Simulation summary

Q: What does DFT-PBE give for the (100) surface of CdZn<sub>2</sub>O<sub>3</sub> (Cmc2<sub>1</sub>) (5.1 Å slab)?
A: The theoretical smallest direct gap is 1.522 eV.

Task: estimate the DFT-PBE result for a neutral As-on-Al antisite defect (As<sub>Al</sub>) (site 3 of 5) in Al<sub>5</sub>PAs<sub>4</sub> (R3m) (40-atom supercell).
Answer: theoretical gap between filled and empty levels 0.165 eV

Task: estimate the DFT-PBEsol result for a neutral Nb vacancy (site 1 of 4) in TaNb5C6 (P-6) (36-atom cell).
Answer: density of states within about 0.4 eV of the Fermi level 0.400 states/eV per atom

Task: estimate the vdW-DF-cx result for a substitutional Nb impurity at the W site (Nb<sub>W</sub>) in Mo<sub>2</sub>W (P-3m1) (11.1% niobium-substituted, +1.2% equibiaxial strain in (0001) ∥ cubic {111}).
Answer: density of states within about 0.4 eV of the Fermi level 0.600 states/eV per atom

Task: estimate the DFT-PBEsol result for the (111) surface of Fe (Fm-3m) (15.7 Å film) (remark: doubtful).
Answer: surface energy 3.1 J/m²
Experimentally, Fe (δ, Im-3m) has a mean surface energy of 2.22 J/m² (high temperature, printed temperature unit doubtful).

Q: What does HSEsol give for Zn substituting for Ga in Sc2GaAlO6 (R3) (1 in 4)?
A: The theoretical widest gap near the Fermi level is 5.404 eV, the theoretical gap between filled and empty levels is 0.000 eV, the net spin moment of the cell is 1 μB and the largest spin moment on one atom is 0.154 μB.

Task: estimate the PET-OMat-S (machine-learned potential) result for Ti4CN3 (P4/mmm).
Answer: volume 10 Å³ per atom

Q: What does DFT-PBEsol give for Ni<sub>2</sub>FeMn (I-4m2) (remark: not the ground state)?
A: The volume is 10 Å³ per atom.

Task: estimate the mBJ result for a neutral Sb interstitial in AlSb (Cmc21) (under +1.2% of biaxial strain in the (11-20) plane, 32-atom cell).
Answer: theoretical widest gap near the Fermi level 0.719 eV and theoretical gap between filled and empty levels 0.000 eV
Measurements on undoped AlSb (phase not stated) find a band gap of 1.6 eV (indirect, conduction minimum at X).

Task: estimate the DFT-PBE result for In5GaAs6 (Cm).
Answer: volume 29 Å³ per atom

Task: estimate the LAK result for WTi<sub>2</sub>Si<sub>2</sub>Ge<sub>4</sub> (C2) (remark: doubtful: it includes the strain energy of another functional's geometry).
Answer: energy of mixing from Ti2WGe6 and Ti2WSi6 in the C222 structure 26.61 meV/atom

Task: estimate the hybrid DFT (HSE06) result for the (10-10) surface of Na3As-type Li<sub>3</sub>P (14.6 Å slab).
Answer: theoretical band gap 0.8 eV

Task: estimate the DFT (r2SCAN) result for a substitutional Cu impurity at the Zn site (Cu<sub>Zn</sub>) in ZnMg<sub>2</sub>O<sub>3</sub> (P-6m2) (1 out of 6).
Answer: net spin moment of the cell 1.001 μB and largest spin moment on one atom 0.637 μB

Q: What does rev-vdW-DF2 give for a neutral Sc vacancy in ScCu2N2I (P-6m2) (24-atom cell, from the pure elements) (remark: doubtful: a reported test of magnetic order or of stability may not show what is said of it)?
A: The formation energy is 4.1 eV.

Task: estimate the DFT (r2SCAN) result for the (010) surface of beta-V<sub>2</sub>Mn<sub>2</sub>O<sub>7</sub> (C2/m) (4.3 Å slab).
Answer: ionization energy 4.9 eV
When V2Mn2O7 (phase not stated) is measured, the ionisation energy is 5.5 eV (film, n-type, undoped, UPS).

Task: estimate the PBEsol+D3(BJ) result for Cd2NF (R-3m) (remark: doubtful: it includes the strain energy of another functional's geometry).
Answer: formation energy -0.5 eV per atom